DFT results

Crystal & Case & Method & Remark & Result \\
\hline
a-SiO$_{2}$ with an OH site density of 4.1 sites/nm² & reaction O-[C3H9Si]* + AlCl3 → O-AlCl2* + [C3H9Si]Cl at a full inhibitor layer of (dimethylamino)trimethylsilane (bound by SiMe3(NMe2) + H* → SiC3H9* + C2H7N; 2.8 per nm²), 1.45 nm² cell, gas at 10 Pa & transition-state theory on HSE06-D3(BJ)//r²SCAN+rVV10 & not checked against measurements; one patch of a glass that a learned potential made; the slab has a lower form; with estimated vibrations & log10 of the net rate per site in s⁻¹, ignoring competing reactions (150 °C) -5.2; log10 of the net rate per site in s⁻¹, ignoring competing reactions (250 °C) -4.3; log10 of the net rate per site in s⁻¹, ignoring competing reactions (350 °C) -3.7 \\
gas-phase reaction ZrCp2(OiPr)2 → ZrCp2H(OiPr) + Me2CO & - & ωB97M-V//PBE0-D3(BJ) & not checked against measurements & activation enthalpy at 298 K (one step) 199.5 kJ/mol; Gibbs energy of activation at 298 K and 1 bar (one step) 202 kJ/mol; Gibbs energy of activation at 500 K and 1 bar (one step) 203 kJ/mol; Gibbs energy of activation at 700 K and 1 bar (one step) 203 kJ/mol \\
bare Si(100), with buckled dimers (p(2×2)) & O atom (in C5O5W; bonded to C; O-C 1.15 Å; one of 3 alike) of reacted W(CO)6 (split into C5O5W (on Si) and CO (on Si)), coverage 0.85 per nm² & PBEsol ΔSCF on r²SCAN+rVV10 geometries & its lab check passed, but had no case like this; other products may be lower & core-level O 1s binding energy (from the vacuum level of the adsorbate-free surface, calibrated to one measured line) 538.15 eV \\
amorphous form of InGaZnO$_{4}$ & Ga atom (bonded to 4 O; 2.76 Å from the defect) at an O vacancy holding two H (charge 0; as two H on metals; the missing O was bonded to 3 In and 1 Zn; nearest metals Zn at 1.9 Å, In at 2.2 Å, In at 2.2 Å, In at 2.3 Å and Zn at 3.0 Å) & r2SCAN meta-GGA & such values missed their lab check; a learned potential made the glass & quadrupole coupling C_Q of ⁷¹Ga -18.4 MHz; field-gradient asymmetry η 0.69 \\
decomposition of *CCHCHCHC to *CHCHCHC and *C on N-modified Rh(111) (N adatom coverage 4.0 nm⁻²) & 1.01 nm² cell & harmonic transition-state theory on RPBE//rev-vdW-DF2 & - & log10 of the forward rate constant in s⁻¹ (200 °C) -8.1; log10 of the forward rate constant in s⁻¹ (300 °C) -4.5; log10 of the forward rate constant in s⁻¹ (400 °C) -1.9 \\
acid hydrolysis of the Ge–N bond by aqueous H$_{3}$O⁺ in the Ge(OH)$_{3}$-NH$_{2}$ cluster model of an oxidized germanium nitride surface & 3 further explicit waters, etchant at 1 mol/L, associative path & ωB97M-V/SMD//B3LYP-D4 & this method missed its lab check & Gibbs energy barrier at 25 °C (largest rise from the reactants or any minimum reached first) 48.2 kJ/mol; log10 of the Eyring rate per bond in s⁻¹ (25 °C, 1 mol/L of etchant) 4.4; log10 of the second-order Eyring rate constant per bond in L mol⁻¹ s⁻¹ (25 °C, dilute limit) 8.9 \\
splitting of AlH(CH$_{3}$)I* into AlHI* + CH$_{3}$* on the mixed aluminum/scandium-terminated Al$_{3}$Sc(111) surface & - & harmonic transition-state theory on rev-vdW-DF2 & this method missed its lab check on barriers & log10 of the forward rate constant in s⁻¹ (200 °C) 3.7; log10 of the forward rate constant in s⁻¹ (300 °C) 5.2; log10 of the forward rate constant in s⁻¹ (400 °C) 6.2; log10 of the backward rate constant in s⁻¹ (300 °C, per site at unit coverages) 7.7; log10 of the reaction probability per collision from the gas (300 °C) 0.0 \\
unmodified ruthenium (0001) & ordered monolayer of the thiol C12H26S (R-SH → RS* + ½ H2, R = dodecyl) & r²SCAN+rVV10 on rev-vdW-DF2 geometries & not checked against measurements; a small difference, which magnifies errors & reaction energy per added molecule (on going from 3.97 to 4.54 per nm², negative if favourable) -3.6 eV; reaction energy per added molecule (on going from 4.54 to 5.29 per nm², negative if favourable) -2.5 eV \\